{"compound": "Ba2Au3In4Ga", "space_group": "P-4m2", "method": "r²SCAN", "states at Fermi level with spin-orbit coupling [per eV per atom]": 0.50}
{"compound": "TaVMo2", "space_group": "Pmma", "method": "r²SCAN", "states at Fermi level with spin-orbit coupling [per eV per atom]": 0.65}
{"compound": "Au7Ga", "space_group": "Fm-3m", "method": "r²SCAN", "states at Fermi level with spin-orbit coupling [per eV per atom]": 0.34}
{"compound": "SnSe", "space_group": "P63/mmc", "method": "r2SCAN+rVV10", "states at Fermi level with spin-orbit coupling [per eV per atom]": 0.17}
{"compound": "Y6BiSe4", "space_group": "Cmcm", "method": "r2SCAN+rVV10", "states at Fermi level with spin-orbit coupling [per eV per atom]": 0.55}
{"compound": "Hf4MnBi2", "space_group": "I4/mcm", "method": "r²SCAN", "states at Fermi level with spin-orbit coupling [per eV per atom]": 0.49}
{"compound": "CaSb2", "space_group": "Cmcm", "method": "r2SCAN+rVV10", "states at Fermi level with spin-orbit coupling [per eV per atom]": 0.22}
{"compound": "Co2NiIr3", "space_group": "Cmmm", "method": "r²SCAN", "states at Fermi level with spin-orbit coupling [per eV per atom]": 0.96, "cohesive energy with spin-orbit coupling [eV/atom]": 5.45}
{"compound": "Sc6Si2TeSe3", "space_group": "C2/m", "method": "r²SCAN", "states at Fermi level with spin-orbit coupling [per eV per atom]": 0.33}
{"compound": "HfPtAg", "space_group": "P4/nmm", "method": "r²SCAN", "states at Fermi level with spin-orbit coupling [per eV per atom]": 0.29}
{"compound": "Ca5Sn2", "space_group": "Ibam", "method": "r²SCAN", "states at Fermi level with spin-orbit coupling [per eV per atom]": 0.05}
{"compound": "Sc6SiTe3S2", "space_group": "C2/m", "method": "r²SCAN", "states at Fermi level with spin-orbit coupling [per eV per atom]": 0.47}
{"compound": "Ca2LaAu3", "space_group": "Cmmm", "method": "r²SCAN", "states at Fermi level with spin-orbit coupling [per eV per atom]": 0.59}
{"compound": "Ta6Ru5Rh", "space_group": "C2/m", "method": "r²SCAN", "states at Fermi level with spin-orbit coupling [per eV per atom]": 0.50, "cohesive energy with spin-orbit coupling [eV/atom]": 7.17}
{"compound": "La2I2Cl", "space_group": "R-3m", "method": "r2SCAN+rVV10", "states at Fermi level with spin-orbit coupling [per eV per atom]": 0.49}
{"compound": "Na3Ce3SnS8", "space_group": "R-3m", "method": "r2SCAN+rVV10", "states at Fermi level with spin-orbit coupling [per eV per atom]": 0.72}